First-principles data

According to PBE0, the complex formed by B at the Si position and C at the N position (BSi–CN) in Si2N2O in Cmc21 (remark: B_Si–C_N(+2) has rearranged away from the named sites; the host may rearrange around B_Si–C_N(+2); B_Si–C_N can rearrange into a lower defect) has a binding energy (> 0 is attractive) for (B(Si)–C(N))[2+] formed from B(Si)[+] + C(N)[+] of 2.40 eV.
According to r2SCAN with HSE06 band edges, a vacancy on the Li sublattice (VLi) in K2LiAlP2 in Ibam (in the growth that favours it most) (remark: further charges may be stable) has a ΔEf(q = 0) with the Fermi energy at the VBM of 1.30 eV and a ΔEf(q = -1) with the Fermi energy at the VBM of 1.63 eV.
According to r2SCAN+rVV10, a (100) slab of Cs2MgCl4 in Pnma (outermost layer Cs, subsurface 2 Cl, Cl, Mg and Cs, from the bulk band edges) has an ionization potential of 7.26 eV.
According to r2SCAN, Co(i) diffusion in corundum Al2O3 (q=+1, unpaired electrons: 2) (remark: this method missed its lab check) has a (0 0 1) in-plane migration barrier of 3.02 eV.
At the HSE06 level, a (010) slab of Al2Mo3O12 in Pbcn (outermost layer 4 O, subsurface Mo and 2 Mo, from the bulk band edges) shows an ionization potential of 11.07 eV.
At the r2SCAN+rVV10 with HSE06 band edges level, As vacancy in MgSnAsP in I212121 shows an ε(+/0) − Ev of 0.59 eV, an Ec − ε(+/0) of 1.12 eV, an ε(0/-) − Ev of 0.86 eV and an Ec − ε(0/-) of 0.85 eV.
According to HSE06, the complex formed by Ge at the Ga position and F at an interstitial site (Ge(Ga)–F(i)) in wurtzite GaN in P63mc (remark: F_i can rearrange into a lower defect) has a binding energy (> 0 is attractive) for (Ge(Ga)–F(i))[2+] formed from Ge(Ga)[+] + F(i)[+] of -0.56 eV and a binding energy (> 0 is attractive) for (Ge(Ga)–F(i))[0] formed from Ge(Ga)[+] + F(i)[-] of 0.48 eV.
According to r2SCAN+rVV10 with HSE06 band edges, O vacancy in GeO in Pca21 (in the growth that favours it most) (remark: further charges may be stable) has a formation energy (EF = Eg/2) of 1.42 eV.
According to r2SCAN with HSE06 band edges, C at the N position (CN) in Na2Li(NH2)3 in P42/m (site 8k at 0.2 0.72 0.34) has an ε(+/0) − Ev of 1.50 eV, an Ec − ε(+/0) of 2.49 eV, an ε(0/-) − Ev of 2.93 eV and an Ec − ε(0/-) of 1.06 eV.
At the r2SCAN level, a (021) slab of ZnPt3O6 in Cmmm (outermost layer 2 O, subsurface O) shows a surface energy per unit area of 1.36 J m⁻².
According to r2SCAN+rVV10 with HSE06 band edges, P at the Si position (PSi) in SiSe2 in P21/c (site 4e at 0.36 0.2 0.36) has an ε(+/0) − Ev of 1.61 eV, an Ec − ε(+/0) of 1.63 eV, an ε(0/-) − Ev of 1.92 eV and an Ec − ε(0/-) of 1.33 eV.
According to r2SCAN, the (01-120) surface of CdGa4As4Se in R3m (ending in CdGa4As4Se over CdGa4As4Se, from the bulk band edges) has an ionization potential of 5.25 eV.
According to r2SCAN, Ba5BiPo4O15 in C2/m has a closest Po–O contact distance of 2.12 Å, a closest Bi–O contact distance of 2.27 Å and a closest Ba–O contact distance of 2.69 Å.
According to r2SCAN, a neutral vacancy on the O sublattice (VO) in Ba2Y(CO3)2F3 in Pbcn (site 8d at 0.2 0.12 0.86, O-rich) has a formation energy E_f of 4.81 eV.
According to r2SCAN with HSE06 band edges, a vacancy on the La sublattice (VLa) in LaCuOS in P4/nmm (in the growth that favours it most) (remark: further charges may be stable) has a ΔEf(q = -3) with the Fermi energy at the VBM of 5.33 eV.
According to r2SCAN, a (100) slab of BaTi2O5 in C2/m (outermost layer O, subsurface TiO, from the bulk band edges) has an ionization potential of 6.10 eV.
According to r2SCAN with HSE06 band edges, Cu at an interstitial site (Cu(i)) in Sc2(CN2)3 in R-3c (in the growth that favours it most) has a ΔEf(q = +3) with the Fermi energy at the VBM of -2.09 eV, a ΔEf(q = +2) with the Fermi energy at the VBM of -2.22 eV, a ΔEf(q = +1) with the Fermi energy at the VBM of -1.14 eV, a ΔEf(q = 0) with the Fermi energy at the VBM of 3.33 eV, a ΔEf(q = -1) with the Fermi energy at the VBM of 6.39 eV and a ΔEf(q = -2) with the Fermi energy at the VBM of 10.75 eV.
According to r2SCAN with HSE06 band edges, F at the O position (FO) in ordered Hf0.5Zr0.5O2 in P21 (site 2a at 0.43 0.14 0.37) has an emission bandwidth at 300 K for hole capture by a center of charge 0 of 0.59 eV.
At the r2SCAN level, the complex formed by Al at the Si position and N at the O position (AlSi–NO) in hafnon (HfSiO4) shows an ε(-/2-) − Ev of 2.54 eV.
At the r2SCAN level, a (100) slab of ScMnAsO in P4/nmm (outermost layer ScMnAsO, subsurface ScMnAsO) shows a work function Φ of 3.33 eV.
At the r2SCAN level, Ba2LaBiO6 in C2/m shows a formation enthalpy of -2.60 eV/atom.
According to HSE06, the complex formed by F at the O position and N at an interstitial site (F(O)–N(i)) in monoclinic HfO2 in P21/c (remark: F_O–N_i can rearrange into a lower defect) has a metastable ε(2+/+) − Ev of 2.22 eV, a metastable Ec − ε(2+/+) of 3.47 eV, a metastable ε(+/0) − Ev of 2.22 eV, a metastable Ec − ε(+/0) of 3.47 eV, a metastable ε(0/-) − Ev of 3.98 eV and a metastable Ec − ε(0/-) of 1.71 eV.
At the r2SCAN level, a dilute Al impurity in YSi2 in P6/mmm (remark: it replaces Si; with a chemical potential of 0.0 eV for the replaced atom) shows an enthalpy of dissolution of the solute from its elemental form of -0.22 eV.
According to r2SCAN+rVV10 with HSE06 band edges, a Cl interstitial (Cl(i)) in antifluorite K2PtCl6 in Fm-3m (in equilibrium with the phases into which the crystal would decompose) (remark: further charges may be stable) has a ΔEf(q = +1) with the Fermi energy at the VBM of 0.80 eV, a ΔEf(q = 0) with the Fermi energy at the VBM of 2.64 eV and a ΔEf(q = -1) with the Fermi energy at the VBM of 4.46 eV.
According to r2SCAN with HSE06 band edges, Al at the Sn position (AlSn) in SrSnO3 in Cmcm (in the growth that favours it most) (remark: further charges may be stable) has a formation energy (EF = Eg/2) of 1.71 eV.
At the HSE06 level, the (01-11) surface of Ba2MgH6 in P-3m1 (ending in 2 H over H, from the bulk band edges) shows an ionization potential of 5.37 eV.
According to HSE06, C on As's site in SrAs in P-62m (site 2e at 0 0 0.3) has an ε(+/0) − Ev of 0.54 eV and an Ec − ε(+/0) of 0.12 eV.
At the r2SCAN+rVV10 with HSE06 band edges level, Fe at the Mg position (FeMg) in ordered Mg0.5Zn0.5Se in P-4m2 shows a zero-phonon line for electron capture in charge state +1 of 1.88 eV, a reorganization energy for electron capture by the q = +1 defect of 0.27 eV, an average phonon energy for electron capture in charge state +1 of 27 meV, a lower-bound estimate of the Huang–Rhys parameter S for electron trapping in charge state +1 of 10.1, a configuration-coordinate crossing-point barrier for electron capture by the +1 charge state of 2.41 eV and a luminescence band maximum for radiative capture of an electron by the defect with charge +1 of 1.61 eV.
At the r2SCAN level, a chemically disordered alloy of LaxY1−xVO4 (x = 0.75) in I41/amd shows a volume of 14.7 Å³/atom.
At the r2SCAN with HSE06 band edges level, a vacancy on the O sublattice (VO) in Sm2O2(CN2) in P-3m1 (in the growth that favours it most) (remark: further charges may be stable) shows a formation energy (EF = Eg/2) of 0.96 eV.
At the HSE06 level, a (010) slab of LaCuMgFeO6 in Pc (outermost layer O, subsurface O and La, from the bulk band edges) shows an ionization potential of 6.83 eV.
According to r2SCAN+rVV10 with HSE06 band edges, Cr at the Cd position (CrCd) in ordered CdTe0.25Se0.75 in Pmm2 (site 2h at 0.5 0.26 0.54) has a number of unpaired electrons (q = +1) of 3 and a number of unpaired electrons (q = 0) of 4.